{"compound": "monoclinic Pb6S3SeTe2", "space_group": "P2/m", "system": "-1.5% biaxial strain in the (001) plane", "method": "PBEsol", "remark": "doubtful: the gap is so narrow that the bands may be crossed or inverted", "calculated smallest direct gap [eV]": 0.166}
{"compound": "Mg2PI", "space_group": "P3m1", "system": "on the lattice of Mg2PBr", "method": "LDA", "calculated smallest direct gap [eV]": 2.548}
{"compound": "HfZr3O8", "space_group": "I-42m", "system": "-1.6% biaxial strain in the (110) plane", "method": "PBE", "calculated smallest direct gap [eV]": 4.158}
{"compound": "tetragonal CaTiO3 perovskite", "system": "+1.5% uniaxial strain along [100]", "measured": "unstrained CaTiO3 (orthorhombic perovskite, Pnma): smallest direct gap = 3.5 eV (Gamma-Gamma, approximate)", "method": "PBEsol", "calculated smallest direct gap [eV]": 2.292}